Simulation summary

1. Fe7Ti3O15 [P-1], (001) surface, on: cation: r2SCAN+U CO adsorption energy at a metal or metalloid cation site -0.53 eV
2. Sc₄V₂O₉ (011̄2) [P3̄c1]: r2SCAN+U CO adsorption energy at a metal or metalloid cation site -0.88 eV
3. scheelite-type YVO4 [I41/a], (112) surface, on: cation: DFT-r2SCAN CO adsorption energy at a metal or metalloid cation site -0.51 eV
4. ferroelectric lithium tantalate (101̄0): DFT-r2SCAN CO adsorption energy at a metal or metalloid cation site -0.52 eV
5. Mo₂O₃ (molybdenum(III) oxide) [R3̄c], (011̄2) face, on: cation: r2SCAN+U CO adsorption energy at a metal or metalloid cation site -1.16 eV, H₂O adsorption energy at a metal or metalloid cation site -1.37 eV, adsorption energy difference (CO minus H₂O) at a metal or metalloid cation site 0.21 eV
6. Sr3(BO3)2 [R-3c], (11-20) surface, on: cation: DFT-r2SCAN CO adsorption energy at a metal or metalloid cation site -0.39 eV
7. Gd3FeO6 [Cmc21], (110) surface, on: cation: r2SCAN+U CO adsorption energy at a metal or metalloid cation site -0.37 eV
8. CaVO2 [R-3m], (10-14) surface, on: cation, u: V 3: r2SCAN+U with 3 eV on V CO adsorption energy at a metal or metalloid cation site -0.77 eV
9. NdFeO3 [Pnma], (121) surface, on: cation: r2SCAN+U CO adsorption energy at a metal or metalloid cation site -0.37 eV
10. FeTiO3 [P-1], (001) surface, on: cation: r2SCAN+U CO adsorption energy at a metal or metalloid cation site -0.57 eV, H₂O adsorption energy at a metal or metalloid cation site -0.77 eV, adsorption energy difference (CO minus H₂O) at a metal or metalloid cation site 0.20 eV
11. tetragonal perovskite strontium stannate (001): DFT-r2SCAN CO adsorption energy at a metal or metalloid cation site -0.31 eV
12. Sr₃MnTi₂O₉ (011̄1) [P3̄m1], on: cation: r2SCAN+U CO adsorption energy at a metal or metalloid cation site -0.66 eV